r²SCAN predicts that RuZn2H6 [Fm-3m] has a D_calc of 5.87 g/cm³, an energy above the convex hull of competing phases of 110 meV per atom and an energy of cohesion of 2.54 eV/atom.